| Crystal | Space group | System | lab value | Method | Result |
|---|---|---|---|---|---|
| monoclinic zirconium nitride iodide (ZrNI) | P2_1/c, No. 14 | temperature: 300 | - | r²SCAN+rVV10 | lattice thermal conductivity in r2SCAN with dispersion forces at 300 K in the best direction 9.6 W/(m K); lattice thermal conductivity in its worst direction at 300 K by the Boltzmann equation in r2SCAN 0.56 W/(m K); ratio of the lattice thermal conductivity in r2SCAN with dispersion forces at 300 K in the best direction to that in the worst 17.1; mean lattice thermal conductivity with one isotope of each element at 300 K by the Boltzmann equation in r2SCAN 5.92 W/(m K); mean width of the phonons, as a share of their frequency, in r2SCAN with dispersion forces at 300 K 1.6 %; share of the lattice thermal conductivity that is tunnelling between modes at 300 K by the Boltzmann equation in r2SCAN 3 % |
| NaBeP | P63/mmc | - | - | r²SCAN+rVV10 | density 2.06 g/cm³; energy above competing phases -112 meV/atom; cohesive energy 3.44 eV/atom |
| hexagonal YbAg5 | P6/mmm, No. 191 | - | - | r2SCAN | shear modulus 29 GPa; Young's modulus 77 GPa |
| tetragonal Mg3In2As4 | P-42m, No. 111 | - | - | rev-vdW-DF2 | density 4.22 g/cm³; states at Fermi level 0.043 per eV per atom |
| monoclinic NaSbSe2 | Pm, No. 6 | - | - | r2SCAN | magnetic moment 0.00 μB/atom |
| trigonal IrPtB | P-3m1, No. 164 | - | - | r²SCAN+D4 | magnetic moment 0.00 μB/atom |
| tetragonal FePd2H2 | I4/mmm, No. 139 | - | - | r2SCAN | formation energy 0.01 eV/atom |
| cubic MgCu2Al | Fm-3m, No. 225 | - | - | PBEsol | calculated band gap 0.00 eV |
| monoclinic BaZnB2O5 | C2, No. 5 | - | - | r2SCAN | hydrostatic piezoelectric coefficient 1.3 pC/N; least principal strain coefficient in a field along the polar axis -3.6 pC/N; largest piezoelectric shear coefficient 10.9 pC/N; largest coupling of a shear thickness vibration 3.3 % |
| tetragonal LuCoAl5 | P4/mmm, No. 123 | - | - | r2SCAN | magnetic moment 0.00 μB/atom |
| Tb2ZnSb4 | P-4m2 | - | - | PBEsol, quasi-harmonic to first order | mean linear thermal expansion at 300 K by PBEsol 12.7 10⁻⁶/K; mean linear thermal expansion from 300 to 1000 K by PBEsol 13.0 10⁻⁶/K; mean Grüneisen parameter at 300 K by PBEsol 1.52; thermal pressure coefficient at 300 K by PBEsol 2.44 MPa/K |
| rhombohedral HgIn3Sb3Te | R3m, No. 160 | - | - | PBEsol, at 300 K with vibrations | volume at 300 K with vibrations by PBEsol 34.85 Å³ per atom |
| hexagonal silicon carbide (SiC) | P-6m2, No. 187 | - | SiC (3C, F-43m): formation enthalpy = -62.7 kJ/mol, or -0.325 eV/atom (298 K) | r²SCAN+rVV10 | formation energy -0.21 eV/atom |
| LuAsO4 | I41/a | - | - | r²SCAN+rVV10 | density 7.83 g/cm³; cohesive energy 5.82 eV/atom |
| monoclinic lithium orthoniobate (Li3NbO4) | C2, No. 5 | - | - | DD-r²SCANH with spin-orbit coupling | excess of the least direct gap over the band gap by DD-r2SCANH 0.00 eV |
| orthorhombic PdPtSeBr2 | Imm2, No. 44 | - | - | HSE06 | calculated least direct gap 1.89 eV |